Calculated properties

| Formula | Space group | Case | Method | Result |
|---|---|---|---|---|
| monoclinic Li2(NH3)2AsH | C2 | - | vdW-DF3-opt2 | formation energy from the elements -0.4 eV per atom |
| orthorhombic Th2ZrN4 | Pbam | neutral vacancy on the N sublattice | DFT (r2SCAN) | total magnetic moment difference (cell with one vacancy minus perfect cell) 0.00 μ_B |
| orthorhombic Sr3TeSe2 | Immm | - | r2SCAN+rVV10 | formation energy from the elements -2.2 eV per atom |
| trigonal Tm4MgC2S2Br2 | P-3m1 | - | r2SCAN+rVV10 | bulk modulus 61 GPa |